DFT results

We ran DFT (PBEsol) on SrZrV2O8 (P-3m1) (remark: doubtful: two programs disagree under PBEsol) and found that its hole effective mass (harmonic mean over directions) is 1.994 m0. When CaZrHf2O7 (C2) is calculated with SOGGA (remark: doubtful), the hole effective mass (harmonic mean over directions) is 2.390 m0. We ran SG4 on ordered Mg0.8Zn0.2O (C2/m) and found that its hole effective mass (harmonic mean over directions) is 1.215 m0. We ran DFT (r2SCAN) on yttrium niobate (YNbO4) (I4_1/amd) and found that its hole effective mass (harmonic mean over directions) is 1.542 m0. We ran DFT (r2SCAN) on Zr2TaNb5Se12 (P1) (remark: doubtful) and found that its hole effective mass (harmonic mean over directions) is 4.260 m0. We ran DFT (PBEsol) on Al3In2P4Sb (P1) and found that its hole effective mass (harmonic mean over directions) is 0.246 m0, its VRH shear modulus G is 36.39 GPa, its polycrystalline Young's modulus (Hill) is 93.28 GPa, its maximum phonon frequency at Γ (simulation cell) is 427.5 cm⁻¹, its mixing energy relative to In5P4Sb and Al5P4Sb in the I-4 structure is 3.618 meV per atom and its Poisson's ratio (Hill) is 0.282. When HgZn4Te5 (Imm2) is calculated with DFT (PBEsol), the hole effective mass (harmonic mean over directions) is 0.151 m0, the VRH shear modulus G is 21.67 GPa, the polycrystalline Young's modulus (Hill) is 56.56 GPa, the Poisson's ratio (Hill) is 0.305 and the isotropic aggregate VP is 3.506 km/s. When BeZn5S4Se2 (P3m1) is calculated with DFT (r2SCAN), the hole effective mass (harmonic mean over directions) is 0.460 m0. When AlSnTe3 (P-31m) is calculated with r2SCAN+rVV10, the hole effective mass (harmonic mean over directions) is 0.528 m0. We ran DFT (r2SCAN) on ScInSe2 (P6_3/mmc) and found that its hole effective mass (harmonic mean over directions) is 0.217 m0. When SbAlF6 (R-3) is calculated with vdW-DF2, the hole effective mass (harmonic mean over directions) is 6.311 m0, the VRH shear modulus G is 28.53 GPa, the polycrystalline Young's modulus (Hill) is 71.26 GPa, the C11 is 79.06 GPa and the C12 is 14.77 GPa. We ran MS-B86bl on CuGaSeS (Cc) and found that its hole effective mass (harmonic mean over directions) is 0.286 m0 and its mixing energy relative to CuGaSe2 and CuGaS2 in the I-42d structure is 5.581 meV per atom. We ran DFT (r2SCAN) on Cd4SSeTe2 (Amm2) and found that its hole effective mass (harmonic mean over directions) is 0.231 m0 and its maximum phonon frequency at Γ (simulation cell) is 241.4 cm⁻¹. We ran HISS on AgCuF6 (R-3) and found that its hole effective mass (harmonic mean over directions) is 1.149 m0, its VRH shear modulus G is 34.85 GPa, its polycrystalline Young's modulus (Hill) is 76.17 GPa, its C11 is 68.00 GPa, its C12 is -14.78 GPa and its C13 is 29.73 GPa. We ran r2SCAN+SOC on K2MgGeCl6 (R-3) and found that its hole effective mass (harmonic mean over directions) is 2.333 m0. We ran SCAN+rVV10 on KCdF2Br (P4/mmm) and found that its hole effective mass (harmonic mean over directions) is 0.656 m0.